Mo2SSe3 [Cm], at 1.5 GPa by rev-vdW-DF2 → V/N 19.7 Å³ per atom